Calculated properties

| Crystal | Symmetry | Case | Theory | Remark | E_f [eV per atom] |
|---|---|---|---|---|---|
| WAl5 | P6322 | - | WC | doubtful: it includes the strain energy of another functional's geometry | -0.16 |
| MoGeSi | Cmcm | - | PET-OMat-S (machine-learned potential) | - | -0.27 |
| Ni₂PAs | P-6m2 | - | DFT-PBEsol | - | -0.39 |
| Sn₂Ge₂SeSTe₂ | Pm | 2/2 superlattice | rev-vdW-DF2 | - | -0.24 |
| Ru2SiP | Pmc21 | - | DFT-PBE | doubtful: it includes the strain energy of another functional's geometry | -0.57 |
| Ag2GaAlS4 | I-4 | - | DFT-PBEsol | - | -0.64 |
| YBiO2Cl2 | P21/m | 2 + 2 superlattice | DFT (LDA) | - | -2.53 |
| ScInAlN₃ | Imm2 | - | PET-MAD-S 1.6+D3(BJ) (machine-learned potential) | - | -1.17 |
| HfCoNi | Imma | 1/1 superlattice | DFT-PBE | - | -0.40 |
| Mn2NiCuSb2 | P-4m2 | - | SevenNet-0 (machine-learned potential) | - | -0.06 |
| Li2AgBi | F-43m | - | PET-OMAD-S (machine-learned potential) | - | -0.38 |
| CdHgZnS₃ | P3m1 | - | PET-OMat-S (machine-learned potential) | - | -0.50 |